DFT results

vanadium tungsten selenide (VWSe$_{4}$), atomically thin sheet by vdW-DF-cx => N(E) within ~0.2 eV of E$_{F}$ 0.538 states/eV per atom, spin polarization near E$_{F}$ -7.38 %, largest atomic spin magnetic moment 0.582 Bohr magnetons
Ru$_{2}$CoCu intermetallic (space group #47) by r2SCAN (remark: doubtful) => N(E) within ~0.2 eV of E$_{F}$ 1.283 states/eV per atom, mean carrier speed at the Fermi energy 3.224 10⁵ m/s
copper tin fluoride (CuSnF$_{6}$) (space group #148), under uniaxial strain of +2% in the [0001] direction by PBE+U+D3(BJ) => N(E) within ~0.2 eV of E$_{F}$ 0.501 states/eV per atom, spin polarization near E$_{F}$ -100 %, largest atomic spin magnetic moment 0.795 Bohr magnetons
Sr2HfNbO6 (space group P4/mmm) by LDA => N(E) within ~0.2 eV of E$_{F}$ 0.221 states/eV per atom
HfTi4N5 (space group Immm), at 4 GPa by optB88-vdW => N(E) within ~0.2 eV of E$_{F}$ 0.418 states/eV per atom
Ti3Co3Ge2Si (space group P-6), +1% biaxial strain in the (0001) plane by SCAN => N(E) within ~0.2 eV of E$_{F}$ 0.736 states/eV per atom
CuI2, sheet by WC => N(E) within ~0.2 eV of E$_{F}$ 0.849 states/eV per atom
LiZn2Pt (space group Fm-3m) by PBEsol => N(E) within ~0.2 eV of E$_{F}$ 0.302 states/eV per atom, mean carrier speed at the Fermi energy 10.14 10⁵ m/s
MgAgC2 (space group P-6m2), at 6 GPa by MS2 => N(E) within ~0.2 eV of E$_{F}$ 0.271 states/eV per atom, mean carrier speed at the Fermi energy 8.334 10⁵ m/s
KSrNbBiO6 (space group F-43m) by PBEsol => N(E) within ~0.2 eV of E$_{F}$ 0.178 states/eV per atom
barium titanium ruthenium oxide (Ba$_{2}$TiRuO$_{6}$) (space group #123) by rSCAN => N(E) within ~0.2 eV of E$_{F}$ 0.147 states/eV per atom, spin polarization near E$_{F}$ -81.38 %
GeGa$_{2}$Te$_{4}$ (space group #166) by LDA => N(E) within ~0.2 eV of E$_{F}$ 0.528 states/eV per atom
ZrVSe2Te2 (space group Pm), +4.5% shear strain between [010] and [001] by PBE+D3(BJ) => N(E) within ~0.2 eV of E$_{F}$ 0.524 states/eV per atom, spin polarization near E$_{F}$ 56.49 %, largest atomic spin magnetic moment 1.340 Bohr magnetons, strain energy 4.620 meV atom⁻¹, shear stress σ$_{s}$ 1.356 GPa
NbWS2Te2 (space group P3m1) by rev-vdW-DF2 => N(E) within ~0.2 eV of E$_{F}$ 0.638 states/eV per atom
ScZrCo$_{4}$ intermetallic (space group #216) by WC => N(E) within ~0.2 eV of E$_{F}$ 1.049 states/eV per atom
tungsten molybdenum silicide (WMoSi) (space group #156) by PBEsol => N(E) within ~0.2 eV of E$_{F}$ 0.769 states/eV per atom, mean carrier speed at the Fermi energy 3.305 10⁵ m/s